1. MnBaAs (No. 129), using the BaMnP cell parameters: SevenNet-0 (machine-learned potential) lowest optical phonon at the zone centre (negative if imaginary) 55.05 cm⁻¹
2. TlAgSe<sub>2</sub> (No. 166), +1.2% (11-20) biaxial strain: r2SCAN lowest optical phonon at the zone centre (negative if imaginary) 30.54 cm⁻¹